Calculations on CuInSnSe4 (space group I-4) with r2SCAN+rVV10 yield a crystal density of 5.52 g/cc, a decomposition energy ΔE_d (compound minus competing phases) of 14 meV per atom and a cohesion energy of 3.49 eV/atom. In experiments on CuInSnSe4 (tetragonal), the density is 5.7 g/cm³ (experimental).

Calculations on Mg2CdSe3 (space group Cmc21) (temperature: 300) with Boltzmann equation in r2SCAN+rVV10 yield a r2SCAN BTE lattice thermal conductivity at 300 K, averaged over x, y and z of 5.23 W/(m·K), a worst-direction phonon thermal conductivity k_ph at 300 K (Boltzmann transport, r2SCAN) of 4.75 W/(m·K), a lattice thermal conductivity anisotropy ratio κ_max/κ_min at 300 K (BTE, r2SCAN) of 1.24, a r2SCAN BTE mode-averaged phonon linewidth normalized by frequency at 300 K of 1.05 % and a ratio of coherence conductivity κ_c to total lattice thermal conductivity κ_L at 300 K (BTE with the r2SCAN functional) of 1.78 %.

Calculations on BiGa2S4 (space group P4/nnc) with r2SCAN's bands fitted to HSE06's (with spin-orbit coupling) yield a HSE06+SOC band gap of the bands used of 2.40 eV.

With phonons alone in r2SCAN, at 300 K, we obtain for Sc3S4 (space group Cmmm) an electronic mean free path ℓ at T = 300 K calculated with r²SCAN of 10.6 nm.